DFT results

| formula | system | theory | remark | result |
|---|---|---|---|---|
| initially bare α-Al2O3(0001), then modified (added HF: 0.7 per nm²) | recoil ejection of F from the surface, PKA: outermost F with 1 F–Al bond to the surface, E<sub>PKA</sub> = 8.389 eV, direction: outward normal, cell: 1.37 nm², temperature: 0 K, one trajectory | r2SCAN molecular dynamics | the fragment may still share charge with the slab where its flight was stopped | local magnetic moment in the atomic spheres of the F at 6.05 fs 0.00 Bohr magnetons; local magnetic moment in the atomic spheres of the F at 13.03 fs 0.00 Bohr magnetons; local magnetic moment in the atomic spheres of the F at 19.8 fs 0.00 Bohr magnetons; local magnetic moment in the atomic spheres of the F at 28.77 fs 0.00 Bohr magnetons; local magnetic moment in the atomic spheres of the F at 39.27 fs 0.34 Bohr magnetons |
| clean Ge(100)-p(2×2) buckled-dimer surface after addition of 4.7 F atoms per nm² | recoil ejection of F from the surface, PKA: outermost F with 1 F–Ge bond to the surface, E<sub>PKA</sub> = 5.18 eV, direction: outward normal, cell: 1.28 nm², temperature: 0 K, one trajectory | r2SCAN molecular dynamics | - | local magnetic moment in the atomic spheres of the F at 7.81 fs 0.00 Bohr magnetons; local magnetic moment in the atomic spheres of the F at 17.49 fs 0.00 Bohr magnetons; local magnetic moment in the atomic spheres of the F at 30.19 fs 0.46 Bohr magnetons; local magnetic moment in the atomic spheres of the F at 43.3 fs 0.55 Bohr magnetons; local magnetic moment in the atomic spheres of the F at 61.89 fs 0.59 Bohr magnetons |